DFT results

[transition-state theory on ωB97M(2)//PBE0-D3(BJ)] gas-phase reaction Cu(NEt2) → CuH + EtN=CHMe (remark: not checked against measurements): common logarithm of the unimolecular rate coefficient in the high-pressure limit (s⁻¹), 200 °C = -2.0, common logarithm of the unimolecular rate coefficient in the high-pressure limit (s⁻¹), 300 °C = 0.7, common logarithm of the unimolecular rate coefficient in the high-pressure limit (s⁻¹), 400 °C = 2.6
[PBE0-D3(BJ)] gas-phase reaction MoF4 + NH3 → MoF3(NH2) + HF (remark: not checked against measurements; the saddle lies below the separated products; the barrier from the reactants' complex may be much higher): HTS − ΣH(separated reactants) at 298 K, one step = 13.3 kJ/mol, activation entropy at 298 K and 1 bar for a single step, relative to separated reactants = -133 J/(mol K)
[r2SCAN on r2SCAN+rVV10 geometries] O vacancy at the 180° domain boundary on the (010) plane in polar Pca2₁ HfO2, with the tetragonal pattern reversed and the polar layers in register, which is locally Pbca, charge +2, defect at (0.25, 0.75, 0.25) of the non-polar parent's cell, 3-fold O site, one defect per 53 Å² of wall, wall moving with oxygen staying in its cation tetrahedron (remark: not checked against measurements): energy barrier for moving the defect-free domain wall over the same wall area = 2.063 eV
[r2SCAN+rVV10] antipolar orthorhombic Pbca ZrO2 with a manganese cation fraction of 9.38% and a compensating oxygen-vacancy concentration of 4.69% of O sites, cell and ions relaxed to zero stress, single Zr29Mn3O61 SQS cell: V/N_cation = 33.70 Å^3, net spin magnetization per simulation cell (FM initial moments) = 15 Bohr magnetons